Calculated properties

melt-quenched amorphous Al$_{2}$O$_{3}$-TiO$_{2}$-SiO$_{2}$ (molar ratio 50.4:39.1:10.5) / r2SCAN+rVV10 (remark: a learned potential made the glass) / dens.: 3.361 g/cm3 / tensile modulus: 142 GPa / average cation coordination number: 4.88 / average nearest-neighbor bond length: 1.843 angstrom / formation energy per atom: -3.21 eV/atom
melt-quenched amorphous Ta$_{2}$O$_{5}$-Nb$_{2}$O$_{5}$-TiO$_{2}$-ZrO$_{2}$ (molar ratio 30.8:23.1:35.4:10.8) / r2SCAN with HSE06's shift (remark: a learned potential made the glass) / computed Tauc band gap: 4.20 eV / n (λ = 633 nm): 2.181
melt-quenched amorphous WO$_{3}$/Ga$_{2}$O$_{3}$-doped SnO$_{2}$ (13.5 mol% WO$_{3}$ and 4.2 mol% Ga$_{2}$O$_{3}$) / r2SCAN+rVV10 (remark: a learned potential made the glass) / dens.: 6.400 g/cm3 / tensile modulus: 105 GPa / average cation coordination number: 5.64 / average nearest-neighbor bond length: 2.028 angstrom / formation energy per atom: -1.82 eV/atom
melt-quenched amorphous HfO$_{2}$-Al$_{2}$O$_{3}$ (molar ratio 67.5:32.5) / r2SCAN+rVV10 (remark: a learned potential made the glass) / dens.: 7.044 g/cm3 / tensile modulus: 169 GPa / average cation coordination number: 5.65 / average nearest-neighbor bond length: 1.987 angstrom / formation energy per atom: -3.51 eV/atom